Calculated properties

r2SCAN with spin–orbit coupling gives GaMgMnRu in #216 a μ_orb of Mn (spins ∥ [1 −1 1]) of 0.023 Bohr magnetons, a μ_orb of Ru (spins ∥ [1 −1 1]) of -0.006 Bohr magnetons, a μ_orb of Ga (spins ∥ [1 −1 1]) of -0.002 Bohr magnetons, a μ_orb of Mn (spins ∥ [110]) of 0.025 Bohr magnetons and a μ_orb of Ga (spins ∥ [110]) of 0.001 Bohr magnetons.

r2SCAN+rVV10 with HSE06 band edges predicts that the point defect F_i in L-antimony(III) oxyfluoride in #62 (growth conditions giving the lowest defect formation energy) has a defect formation energy E^f for a mid-gap Fermi level of 0.34 eV.